Calculated properties

| formula | system | method | remark | classical (Franck-Condon) emission energy for radiative hole capture at charge -2 [eV] | vertical optical transition energy for hole ionization at q = -1 [eV] |
|---|---|---|---|---|---|
| monoclinic Ga2O3 | K(Ga), Ga site in a shell of 6 O, mean radius 2.00 Å, charge states -1 and -2 with net moments of 1 μB and 0 μB respectively | r2SCAN | one charge is never the lowest (negative U); the host also self-traps holes; such energies were too low in their lab check | 0.33 | 1.90 |